DFT results

Formula; Symmetry; Case; Method; Remark; Theoretical strength σth without Poisson contraction (uniaxial strain, first Cauchy stress peak) [GPa]; Engineering tensile strain at peak stress [%]; Theoretical strength as a fraction of the constrained modulus
ZrN; Fm-3m, #225; one-dimensional strain normal to (100), laterally clamped; r2SCAN meta-GGA; "not checked against measurements; in r2SCAN an instability sets in before the peak"; 32.7; 15; 0.060